Cu3LiSi (space group Fm-3m, no. 225) / r2SCAN meta-GGA / E_f -0.14 eV/atom
Li6O4Zn (space group P4_2/nmc, no. 137) / HSE06 hybrid DFT / calculated minimum vertical gap between the valence and conduction bands 5.50 eV
LiO5Ti3 (space group Cm, no. 8) / r2SCAN meta-GGA / energy relative to competing phases 21 meV/atom / D(EF) 0.26 per eV per atom
Fe2Li3MnO6 (space group C2/m, no. 12) / r2SCAN+U / E_f -1.99 eV/atom
LiScTiO4 (space group P1) / r2SCANh / atomic volume 10.8 Å³ per atom
SrReO3 (space group Pm-3m) / r2SCAN meta-GGA / density 8.49 g/cc / energy relative to competing phases 64 meV/atom / energy of cohesion 5.84 eV/atom
BaIr5P2Re (space group I4/mmm, no. 139), spin-restricted / r2SCAN meta-GGA / calculated bandgap energy 0.00 eV
Fe4HfSc (space group F-43m, no. 216) / r2SCAN meta-GGA / maximum local moment m_max 2.48 Bohr magnetons / Js 0.94 T / magnitude of the spin polarization at the Fermi level 1 %
Pt2Ta (space group Cmcm, no. 63) / r2SCAN meta-GGA / density 19.62 g/cc / energy of cohesion 7.26 eV/atom / D(EF) 0.351 per eV per atom
GaInLi2Sn2 (space group P-4m2, no. 115) / r2SCAN meta-GGA / total magnetic moment per atom 0.00 Bohr magnetons per atom
LaMn2O6Ta (space group P4_2/n, no. 86) / r2SCAN meta-GGA / maximum local moment m_max 4.10 Bohr magnetons / Js 0.00 T / energy by which FM order is favored over the best competing order -34 meV per magnetic atom
YCrO4 (space group I41/a) / PBE+U / E_f -2.75 eV/atom
Sr2Ir3Zn (space group P63/mmc) / r2SCAN meta-GGA / E_f -0.30 eV/atom
ScCoSb (space group Pnma), no spin / r2SCAN meta-GGA / bulk modulus B 115 GPa
pyrite-structured FeO2 / r2SCAN meta-GGA / maximum local moment m_max 1.62 Bohr magnetons / Js 0.00 T
GdFeF6 (space group Fm-3m) / DFT (PBE) / total magnetic moment per atom 0.25 Bohr magnetons per atom
K2AuAlAs2 (space group Pmma) / r2SCAN meta-GGA / total magnetic moment per atom 0.00 Bohr magnetons per atom
B5IrSc2Ti2 (space group Cmcm, no. 63) / a learned potential, which relaxed it where DFT didn't / relaxed volume (MLIP only) 11.24 Å³ per atom / formation energy after relaxation with a machine-learned potential only -0.936 eV/atom / E_hull (ML potential only, no DFT relaxation) 59 meV/atom
AlRe3 (space group Pm-3n, no. 223) / DFT (PBE) / total magnetic moment per atom 0.00 Bohr magnetons per atom
Au2I3K7O3 (space group Amm2, no. 38) / r2SCAN meta-GGA / E_f -1.34 eV/atom
AlI6V (space group C2/m, no. 12) / r2SCAN+rVV10 / E_f -0.65 eV/atom
CsNbI4Cl2 (space group C2) / DD-r2SCANH with spin-orbit coupling / offset of the lowest direct gap above the band gap computed with DD-r²SCANH 0.07 eV
LiMn2O8Ti3 (space group C2/m, no. 12) / r2SCAN+U / total magnetic moment per atom 0.00 Bohr magnetons per atom
B4MnMo2 (space group Immm, no. 71) / r2SCAN meta-GGA / E_f -0.38 eV/atom